Q: What does PET-OMat-S (machine-learned potential) give for monoclinic Al3BNAs2P in Cm?
A: The energy of mixing ΔE_mix (reference states: Al3BNP3 and Al3BNAs3, both in space group Cm) is -17.88 meV/atom.